Simulation summary

Within rev-vdW-DF2, atomic N adsorbed on Ir(211) is found to have a closest N(ads)–Ir(surf) contact of 1.84 Å.

Within transition-state theory on optB88-vdW//r2SCAN+rVV10, the reaction [C2H3O2]* + HfCl4 → Cl* + [C2H3O2]HfCl3* at a full inhibitor layer of acetic acid (bound by AcOH → C2H3O2* + ½ H2; 6.8 per nm²), less one molecule per cell, on bare Co(0001) (1.47 nm² cell, gas at 10 Pa) (remark: not checked against measurements; from a constrained structure, not a true saddle; with estimated vibrations) is found to have an Arrhenius activation energy E$_{a}$ with the adsorbed state as initial state, T = 250 °C of 0.38 eV, a log10 of the surface reaction rate constant relative to the adsorbed state, k in s⁻¹, T = 250 °C of 9.5, a log10(k_−1/s⁻¹) for the reverse step at 250 °C of 10.9 and a log₁₀ of the forward reaction rate per surface site (s⁻¹) at 250 °C, back reaction ignored of 4.1.

SiO$_{2}$ (#152) (alpha-quartz, compressed in the [2$\bar{1}$$\bar{1}$0] direction with the remaining stresses relaxed to zero) was studied in r2SCAN meta-GGA, where its lateral strain in the [01$\bar{1}$0] direction at 0.8% axial compression equals 0.2 %, its lateral strain in the [01$\bar{1}$0] direction at 2% axial compression equals 0.4 %, its lateral strain in the [01$\bar{1}$0] direction at 4% axial compression equals 0.8 %, its lateral strain in the [01$\bar{1}$0] direction at 6% axial compression equals 1.3 %, its lateral strain in the [01$\bar{1}$0] direction at 8% axial compression equals 1.7 % and its lateral strain in the [01$\bar{1}$0] direction at 10% axial compression equals 2.3 %.

gaseous SF4Br (name: bromotetrafluorosulfur) was studied in ωB97X-D3(BJ) (remark: a species has a lower, rearranged form; the neutral has a lower form), where its Hirshfeld charge of the sulfur atom equals 0.47 e, its charge on each fluorine atom by Hirshfeld partitioning equals -0.12 e, its Hirshfeld charge of the bromine atom equals 0.03 e, its Hirshfeld spin population on the S atom equals 0.48, its Hirshfeld spin density on each fluorine atom equals 0.13 and its Hirshfeld spin population on the Br atom equals -0.01.